compound	symmetry	system	method	calculated band gap Eg [eV]
elpasolite InKCs2F6	Fm-3m	+1.5% shear, axes [110] and [001]	DFT (PBE)	5.5